According to PBEsol+DMFT, hexagonal MnRhAs in P63mc has a largest lasting moment of a d shell in the paramagnet of 3.585 μB and a largest instantaneous moment of a d shell of 3.728 μB.

According to HSE, a v_Al (q = 0) center (site 3 of 6) in rhombohedral GaAl6P6As in R3m (42-atom cell, from the pure elements) (remark: doubtful: it includes the strain energy of another functional's geometry) has a defect formation energy of 5.67 eV.

At the MACE-MPA-0 (machine-learned potential) level, tetragonal IrAlO4 in I41md shows an energy of formation of -1.80 eV/atom.

According to r²SCAN, a Zn_Ga center in orthorhombic Ta5GaSi2 in Fmmm (1 in 4) has a substitution energy of 0.88 eV.

According to r²SCAN, monoclinic Zr6TiVN2 in Cm has a mean distance from Ti to its 2 nearest neighbours of 2.059 Å and a mean distance from V to its 2 nearest neighbours of 1.979 Å.

At the GGA-PBEsol level, a (110) slab of orthorhombic AgCuAu2Sn2 in Cmme (10.6 Å film) shows a surface energy of 0.74 J/m2.

According to r²SCAN, Sc8Fe2InGa5 in I4/mmm has a volume of 18.1 Å³/atom.

According to r²SCAN, a (101) slab of tetragonal La2Ta2O5Se2 in I4/mmm (8.0 Å film) has a surface energy of 0.53 J/m2.

At the DFT-LDA level, a Bi_Cd (q = 0) center (site 2 of 2) in triclinic CdBiSb in P1 (36-atom cell, from the pure elements) (remark: doubtful: it includes the strain energy of another functional's geometry) shows a defect formation energy of -0.04 eV.

According to vdW-DF3-opt1, a Sb_Bi center (11-fold site) in a sheet of CuBi (1 in 16) (remark: doubtful) has a density of states within about 0.4 eV of the Fermi level of 0.344 states/eV per atom.

At the GGA-PBEsol level, a v_N (q = 0) center in tetragonal InN in I4/mmm (under -2.4% of biaxial strain in the (001) plane, 32-atom cell, In-rich) shows a defect formation energy of 1.81 eV.

At the r²SCAN level, a (11-20) slab of hexagonal Zr3NbC2N2 in P-6m2 (4.8 Å film) shows a mean distance to the nearest neighbour of 2.106 Å, a distance between the film's outermost nuclei of 3.107 Å and a shortest distance between two atoms of 2.039 Å.